Within DFT (r2SCAN), ZnCrTe2 (I-42d) is found to have a total magnetic moment per atom of 1.00 μB per atom. BaAu2SiS4 (C2221) was studied in r²SCANh, where its total magnetic moment per atom equals 0.00 μB per atom. PbRe4O12 (Im-3m) was studied in DFT (r2SCAN), where its total magnetic moment per atom equals 0.00 μB per atom. TlBiTe2 (R3m) was studied in DFT (r2SCAN), where its total magnetic moment per atom equals 0.00 μB per atom. Within DFT (r2SCAN), hexagonal SrZnOTe (P63mc, No. 186) is found to have a total magnetic moment per atom of 0.00 μB per atom. monoclinic Sr2Bi2ZnTi3O12 (Cm, No. 8) was studied in r²SCANh, where its total magnetic moment per atom equals 0.00 μB per atom. Within DFT (r2SCAN), monoclinic ZnVO3 (Cc, No. 9) is found to have a total magnetic moment per atom of 0.20 μB per atom. Within r²SCAN+U, Zn2Ni3O8 (C2/m) is found to have a total magnetic moment per atom of 0.00 μB per atom. PrAuO2 (R-3m) was studied in r²SCAN+rVV10 (remark: 4f moments left out), where its total magnetic moment per atom equals 0.00 μB per atom. tetragonal NaLiMnBi3 (P4/nmm, No. 129) was studied in r²SCAN+rVV10, where its total magnetic moment per atom equals 0.00 μB per atom. AgCd4O4 (I4/m) was studied in DFT (PBEsol), where its total magnetic moment per atom equals 0.00 μB per atom. hexagonal Ga2Al7As9 (P63cm, No. 185) was studied in r²SCAN+rVV10, where its total magnetic moment per atom equals 0.00 μB per atom. Within DFT (r2SCAN), rhombohedral HfZrN2 (R-3m, No. 166) is found to have a total magnetic moment per atom of 0.00 μB per atom. cubic CsSbO3 (Fd-3m, No. 227) was studied in DFT (r2SCAN), where its total magnetic moment per atom equals 0.00 μB per atom. Within r²SCAN+rVV10, rhombohedral Y2ZnGaSiAsO2 (R3m, No. 160) is found to have a total magnetic moment per atom of 0.00 μB per atom. tetragonal MgAl2SiAs4 (I-42m, No. 121) was studied in hybrid DFT (HSE06), where its total magnetic moment per atom equals 0.00 μB per atom. MgCd2ZnSb4 (Pc) was studied in hybrid DFT (HSE06), where its total magnetic moment per atom equals 0.00 μB per atom. Within r²SCAN+rVV10, orthorhombic mercuric sulfate (Pmn21, No. 31) is found to have a total magnetic moment per atom of 0.00 μB per atom. cubic Cu12Ti5O16 (I23, No. 197) was studied in DFT (r2SCAN), where its total magnetic moment per atom equals 0.00 μB per atom. Within DFT (r2SCAN), FeCo6Ni3 (P4/mmm) is found to have a total magnetic moment per atom of 1.59 μB per atom. trigonal CsNdSb4O12 (P-31m, No. 162) was studied in DFT (r2SCAN) (remark: 4f moments left out), where its total magnetic moment per atom equals 0.00 μB per atom. Within r²SCAN+rVV10, monoclinic GeIrSe (P21/c, No. 14) is found to have a total magnetic moment per atom of 0.00 μB per atom. monoclinic ZnSc8Ti9N18 (C2/m, No. 12) was studied in DFT (r2SCAN), where its total magnetic moment per atom equals 0.00 μB per atom. orthorhombic Bi2TiO5 (Cmc21, No. 36) was studied in DFT (r2SCAN), where its total magnetic moment per atom equals 0.00 μB per atom.